strontium lanthanum iridium germanide SrLaIr4Ge4 (space group P4/mmm, tetragonal); DFT-PBEsol; electronic DOS in a window of about ±0.4 eV centered on the Fermi energy 0.384 states/eV per atom
Ga3 In4 Se1 Te6 (space group P-1, triclinic), neutral In self-interstitial (In_{i}), 28-atom host supercell, chemical potentials taken from the elemental phases; r²SCAN+D3(BJ)-ATM (remark: doubtful: it includes the strain energy of another functional's geometry); ΔEf 0.8 eV
V-Co compound V10Co (space group C2/m, monoclinic), (001) face, 11.1 Å thick; DFT-PBEsol; surface energy σ 3.3 J/m2
Se1 Te1 (space group P212121, orthorhombic), (001) face, 11.2 Å thick; DFT-PBEsol; electron affinity (EA) 4.0 eV
potassium lanthanum tantalum oxide KLa2TaO6 (space group C2/m, monoclinic), Cl at the O position (Cl_{O}) (site 1 of 4), site fraction 1/24; DFT-r2SCAN; total spin moment ms of the cell 1 μ_B; highest spin moment of any atom 0.058 μ_B
Ca-Ag compound CaAg2 (space group Imma, orthorhombic), Hf at the Ca position (Hf_{Ca}), site fraction 1/8; mBEEF; electronic DOS in a window of about ±0.4 eV centered on the Fermi energy 0.491 states/eV per atom
Ir-Al compound IrAl3 (space group P42/mnm, tetragonal), (100) face, 16.3 Å thick; DFT-PBEsol; surface energy σ 2.0 J/m2
Nb2WMo (space group P4/mmm), (110) surface, 6.8 Å film; DFT-HSE06 (remark: doubtful: it includes the strain energy of another functional's geometry); surface energy σ 3.1 J/m2